DFT results

orthorhombic In3PdNi2 (Cmmm, No. 65), pressurized to 6 GPa by WC -> DOS near EF (about ±0.2 eV) 0.478 states/eV per atom